- OH-terminated amorphous SiO2 (4.1 OH nm⁻²), RuO4 adsorbed on a full inhibitor layer of HCOOH (bound by HCOOH + OH* → CHO2* + H2O; 4.1 per nm²), less one molecule per cell,, 1.45 nm² cell: rev-vdW-DF2//r2SCAN+rVV10 (remark: not checked against measurements; one patch of a glass that a learned potential made; the slab has a lower form) molecular adsorption energy (negative if bound) -0.49 eV